HfTaSi2 (R-3m) by MACE-MPA-0 (machine-learned potential) -> volume 17.7 Å³ per atom
cadmium germanium nitride (P3m1), (11-20) surface, d_slab = 8.2 Å by DFT (PBEsol) (remark: doubtful: the gap is so narrow that the bands may be crossed or inverted) -> calculated smallest direct gap 0.175 eV
Cd2Zn3Se4Te (Imm2) by LAK -> calculated smallest direct gap 1.249 eV
WMoC (P21212) by DFT (r2SCAN) -> density of states within about 0.4 eV of the Fermi level 0.501 states/eV per atom